Computed values

Na₂Li₂IrO₄ (C2/m, monoclinic), neutral O vacancy (VO) (3-fold site), supercell of 27 atoms by DFT (r2SCAN) → calculated maximum bandgap in the neighbourhood of the Fermi energy 0.563 eV
Ru₆Al₅P (C2/m, monoclinic), substitutional Zn impurity at the Al site (ZnAl) (site 2 of 3), on 1 of 10 sublattice sites by DFT (r2SCAN) → density of states N(E) averaged over approximately EF ± 0.4 eV 0.608 states/eV per atom